According to PBE, CsIr2PS (space group I4mm) has an energy of formation of -0.43 eV/atom.

At the r²SCAN level, LaTi3SnBi3 (space group Fmmm) shows an energy of formation of -0.56 eV/atom.

At the r²SCAN+rVV10 level, CsPaO3 (space group P63/mmc) shows an energy of formation of -3.27 eV/atom.

At the r²SCAN level, CoCuGa2 (space group Fm-3m) shows an energy of formation of -0.04 eV/atom.

At the r²SCAN level, CsLiY2O4 (space group P2/m) shows an energy of formation of -2.97 eV/atom.

According to r²SCAN, CsSrPd4 (space group F-43m) has an energy of formation of -0.27 eV/atom.

According to r²SCAN, Sr3BN3 (space group P4/mmm) has an energy of formation of -1.11 eV/atom.

At the r²SCAN level, HeTi8C4 (space group R-3m) shows an energy of formation of -0.47 eV/atom.

At the r²SCAN level, α-WB shows an energy of formation of -0.37 eV/atom. As measured, it has a formation enthalpy of -66.1 kJ/mol (tetragonal, 298 K).

According to r²SCAN, ThRhZn (space group Pnma) has an energy of formation of -0.78 eV/atom.

At the r²SCAN level, C15 LaMg2 (space group Fd-3m) shows an energy of formation of -0.15 eV/atom.

At the HSE06 level, rock-salt EuO shows an energy of formation of -2.74 eV/atom. Experimentally, EuO (Fm-3m) has a formation enthalpy of -141.3 kcal/mol (oxygen bomb calorimetry).

At the BEEF-vdW level, LiBa2P (space group P63/mmc) shows an energy of formation of -0.67 eV/atom.

At the r²SCAN+rVV10 level, ZrNF (space group P4/nmm) shows an energy of formation of -2.80 eV/atom.

At the r²SCAN+rVV10 level, alpha-Hg3S2Cl2 shows an energy of formation of -0.56 eV/atom.

According to r²SCAN, L-Mg2NF has an energy of formation of -2.02 eV/atom.

According to r²SCAN+rVV10, CsNbO3 (space group R-3) has an energy of formation of -2.74 eV/atom.

At the r²SCAN level, CaV2O6 (space group C2/m) shows an energy of formation of -2.82 eV/atom. Experimentally, it has a formation enthalpy of -2329.3 kJ/mol (single crystal, 298 K).

According to r²SCAN, La2RuPt (space group Pm-3m) has an energy of formation of -0.63 eV/atom.

At the r²SCAN+rVV10 level, Ca2YF7 (space group C2) shows an energy of formation of -4.36 eV/atom.

At the r²SCAN level, Ba2NiSi (space group Cmcm) shows an energy of formation of -0.26 eV/atom.

At the r²SCAN level, NpCu2Ge2 (space group I4/mmm) shows an energy of formation of -0.45 eV/atom.

At the r²SCAN level, Ir3Ga (space group I4/mmm) shows an energy of formation of -0.15 eV/atom.

According to r²SCAN+rVV10, TlAl2AsS2 (space group P-4m2) has an energy of formation of -0.82 eV/atom.

According to vdW-DF3-opt2, La2TeBr2 (space group R-3m) has an energy of formation of -1.73 eV/atom.

At the r²SCAN+rVV10 level, K2PdF4 (space group C2/m) shows an energy of formation of -2.41 eV/atom.

At the r²SCAN level, Y5Ni2Sb (space group I4/mcm) shows an energy of formation of -0.56 eV/atom.

At the r²SCAN+rVV10 level, tetragonal BiOCl (space group P4/nmm) shows an energy of formation of -1.50 eV/atom. When it is measured, the formation enthalpy is -87.3 kcal/mol, or -1.26 eV/atom (298 K).

According to r²SCAN, BiCuS2 (space group P3m1) has an energy of formation of -0.34 eV/atom. Measurements on BiCuS2 (Pnma) find a formation enthalpy of -138.2 kJ/mol (298 K, EMF).

At the r²SCAN+rVV10 level, Ca4SbI5 (space group C2/m) (no spin) shows an energy of formation of -1.72 eV/atom.

At the r²SCAN level, KB3Cl3 (space group R-3) shows an energy of formation of -0.97 eV/atom.

At the r²SCAN level, B19 WIr (space group Pmma) shows an energy of formation of -0.30 eV/atom.